Task: estimate the optB86b-vdW on r2SCAN geometries result for Re solute in NbC in Fm-3m, cubic (rich limits from the elemental reference phases or the onset of spontaneous vacancy formation, neglecting secondary compound phases) (remark: the same calculation in r2SCAN missed its lab check; this route is in doubt).
Answer: equilibrium activation energy for diffusion by the Nb vacancy mechanism, relative to its most stable site (Nb-rich limit) 7.80 eV and Q (V_Nb mechanism, equilibrium, C-rich, from the most stable site) 7.68 eV

Task: estimate the r2SCAN result for K solute in Nb2N in P-31m, trigonal (rich limits from the elemental reference phases or the onset of spontaneous vacancy formation, neglecting secondary compound phases) (remark: this method missed its lab check).
Answer: equilibrium activation energy for diffusion by the Nb vacancy mechanism, relative to its most stable site (Nb-rich limit) 5.88 eV and Q (V_Nb mechanism, equilibrium, N-rich, from the most stable site) 4.31 eV

Task: estimate the optB86b-vdW on r2SCAN geometries result for Na solute in NbN in P-6m2, hexagonal (rich limits from the elemental reference phases or the onset of spontaneous vacancy formation, neglecting secondary compound phases) (remark: the same calculation in r2SCAN missed its lab check; a structure wasn't relaxed in its final electronic state; this route is in doubt).
Answer: equilibrium activation energy for diffusion by the Nb vacancy mechanism, relative to its most stable site (Nb-rich limit) 5.66 eV and Q (V_Nb mechanism, equilibrium, N-rich, from the most stable site) 2.98 eV